HSE06+D3 gives Hg2SO3F4 (P21/c) a calculated least direct gap of 3.03 eV, a calculated band gap with spin-orbit coupling of 2.82 eV, a density of 6.61 g/cm³ and an energy above competing phases of 25 meV/atom.

r²SCAN+D4 gives Ir1 Sc1 Te4 (P2/m, No. 10) a calculated band gap of 0.00 eV.

r²SCAN gives C3 Mg2 N7 Sc2 Zr6 (Cmmm, No. 65) a bulk modulus of 225 GPa.

evGW0 from r²SCAN gives HfS₂ (hafnium disulphide) (P6₃mc, No. 186) a least direct gap by evGW0 of 3.36 eV.